First-principles data

alpha-Al$_2$O$_3$, Ca–Ga defect pair (Ca$_\text{Al}$–Ga$_\text{Al}$), charge 0, spin 1/2, about C1 symmetry, nucleus: Al with 6 O at 1.84 to 1.95 Å, 1.95 Å from the atom with the most spin by r2SCAN on HSE06 geometries => ²⁷Al quadrupolar coupling constant 3.63 MHz, N↑ − N↓ in the atom's Voronoi cell 0.001 electrons
wurtzite AlN [P6$_3$mc, hexagonal], Mg–vacancy defect pair (Mg$_\text{Al}$–V$_\text{N}$), charge -1, spin 1/2, about Cs symmetry, nucleus: Al with 3 N at 1.90 Å, with the most spin by HSE06 hybrid DFT (remark: the sign means little, as η is near 1) => ²⁷Al quadrupolar coupling constant 3.09 MHz, η$_{EFG}$ 0.91